DFT results

According to r2SCAN+rVV10, rock salt AlN with Sb on 4.17% of the cation sites (stress-free, one quasi-random Al46Sb2N48 cell) has an average Bader charge of Al of 2.54 e, an average Bader charge of Sb of 1.71 e and an average Bader charge of N of -2.50 e.
At the ωB97M-V//ωB97X-D3(BJ) level, gaseous RuBrCl3 (remark: a ground state's spin is unsure) shows an E(triplet) − E(singlet) of 29.0 kJ mol⁻¹ and an energy of the quintet relative to the singlet of 26.2 kJ/mol.